Computed values

We ran ωB97M-V//ωB97X-D3(BJ) on the metathesis reaction SnCl₂ + SiF₄ → SnClF + SiClF₃ in the gas phase (remark: not checked against measurements) and found that its relative enthalpy ΔH of the singlet TS in step 2 of 2 at 298 K (separated reactants as zero) is 55.6 kJ mol⁻¹. We ran HSE06 on r2SCAN geometries on an O atom (bonded to 3 In and 1 Ga; 3.47 Å from the defect) at interstitial H (charge -1; as H on metal; nearest metals In at 1.7 Å, Zn at 2.2 Å, Ga at 3.0 Å, In at 3.1 Å and In at 3.5 Å) in amorphous indium gallium zinc oxide with an atomic ratio of In:Ga:Zn = 10:1:1 (remark: such values missed their lab check; a learned potential made the glass; usually not the lowest form at this charge; includes a lasting rearrangement of the glass) and found that its ¹⁷O quadrupole coupling constant (C_Q) is -1.93 MHz. We ran ωB97X-D3(BJ) on the transition state at which Si₂H₆ silylates Al(N(CH₃)₂)3 in the gas phase, yielding Al(N(CH₃)₂)2(SiH₃) + SiH₃N(CH₃)₂ (along the singlet reaction coordinate) and found that its r_Si–N (forming bond) is 1.96 angstrom and its Mayer bond order of the forming Si-N bond is 0.60. When the reaction Ge-S + HBr → Ge-Br + H-S of one molecule with one Ge-S bond in GeS₂ in non-crystalline form (at a typical Ge–S–Ge linkage of 106°, breaking bond 2.22 Å, target Ge bonded to 4 S, leaving S to 2 Ge) is calculated with r2SCAN on r2SCAN+rVV10 geometries (remark: the same calculation in r2SCAN+rVV10 missed its lab check on reaction energies; a learned potential made the glass), the reaction energy relative to the gas-phase molecule and the pristine glass (negative = exothermic) is 0.39 eV. When the bound O–vacancy pair, with the vacancy on the Si site, in orthorhombic NiSi [Pnma] (O adjacent to 1 Si and 3 Ni) is calculated with r2SCAN+rVV10 on rescaled r2SCAN geometries (remark: not checked against measurements), the Eb of interstitial O to the vacancy (no ZPE, Eb > 0 for attraction) is 1.14 eV and the vacancy trap binding energy for the oxygen interstitial (attraction positive, r2SCAN ZPVE included) is 1.15 eV. When a surface O atom (bonded to 2 Ta, and to Mo of the adsorbate; 2.9 Å below the adsorbate-free surface's top heavy atom) beside intact adsorbed MoO2Cl2 on a-Ta₂O₅ (4.7 OH/nm²) (0.79 nm⁻² coverage) is calculated with r2SCAN on r2SCAN+rVV10 geometries (remark: one small patch, and a learned potential made the glass; the surface is metastable, as it has a lower form), the net Bader charge of the oxygen atom in the ground state is -1.22 e and the Bader charge of O with the core hole (hole charge included) is -0.76 e. When the gas-phase oxidative addition NbHCp2 + Si2H6 → NbH(SiH3)2Cp2 is calculated with ωB97M-V//ωB97X-D3(BJ) (remark: this method missed its lab check on transition metals' reaction enthalpies), the heat of reaction ΔH at 298 K is -157.5 kJ mol⁻¹, the Gibbs free energy of the products relative to the reactants at 100 °C and 1 bar is -78.4 kJ mol⁻¹, the Gibbs free energy of the products relative to the reactants at 200 °C and 1 bar is -57.4 kJ mol⁻¹, the Gibbs free energy of the products relative to the reactants at 300 °C and 1 bar is -36.5 kJ mol⁻¹ and the Gibbs free energy of the products relative to the reactants at 400 °C and 1 bar is -15.9 kJ mol⁻¹. We ran RPBE-D3(0) on r2SCAN+rVV10 geometries on one H atom on free-standing graphene with a divacancy rebuilt as three pentagons and three heptagons (remark: r2SCAN+rVV10 missed the one such barrier measured; bonds of the sheet break open; partly strain, at r2SCAN+rVV10's lattice constant) and found that its activation barrier for migration from the landing site through the 2D layer is 2.81 eV, its relative energy ΔE at the permeation TS (vs. free atom) is 0.32 eV, its transition-state energy for passing through the sheet, relative to ½ H₂ is 2.61 eV and its ΔETS (permeation, pristine-sheet adatom reference) is 1.15 eV. We ran r2SCAN on a Zn atom (neighbours O at 1.86, 1.88 and 1.91 Å; nearest metal Ga at 3.06 Å; 4.64 Å from the defect) at an O vacancy with two H 3.0 Å away (charge +1; as H2; the missing O was bonded to 1 Ga and 2 Zn; the metals nearest to the vacant site are Ga at 1.8 Å, Zn at 2.6 Å, Zn at 2.8 Å, In at 3.1 Å and Ga at 3.7 Å) in a-InGaZnO₄ (low density, 4.75 g/cc) (remark: not checked against measurements; a learned potential made the glass; the structure isn't a minimum in HSE06; the isotropic part lacks core polarization; this form is never the stable one in HSE06) and found that its A_iso(⁶⁷Zn) is 20.1 MHz, its principal ⁶⁷Zn hyperfine coupling constant of smallest magnitude is 19.2 MHz, its principal ⁶⁷Zn HFCC (middle in magnitude) is 20.0 MHz and its largest-magnitude ⁶⁷Zn A-tensor principal component is 21.3 MHz. We ran r2SCAN on Cl occupying an off-center position inside the Ir vacancy in cubic Ir [Fm3̄m] (supercell with 108 lattice sites) and found that its Bader charge on Cl is -0.29 e, its d_min(Cl-Ir) is 2.35 angstrom, its Cl off-site displacement is 0.58 angstrom, its coordination number of Cl is 3, its defect relaxation volume is 3.8 Å³ and its lowest eigenvalue of the elastic dipole tensor is 6.3 eV. When the reaction SiF3* → SiF2* + F* on Pt(111) is calculated with rev-vdW-DF2, the silicon-fluorine distance in the activated complex (bond being broken) is 2.64 angstrom, the imaginary frequency of the transition state (magnitude, rigid slab) is 118 cm^-1, the net Bader charge on the adsorbate in the activated complex is 0.24 e and the E_ZPE(TS) − E_ZPE(IS) is -0.05 eV. When the oxidative addition reaction RuH₂(PF₃)₃ + SiH₄ → RuH₃(SiH₃)(PF₃)₃ in the gas phase is calculated with PBE0-D3(BJ) on a saddle from the learned potential OrbMol-v2 (remark: not checked against measurements; DFT didn't confirm this saddle), the relative electronic energy of the singlet TS for step 2 of 2 (separated reactants taken as zero) is -111.6 kJ mol⁻¹.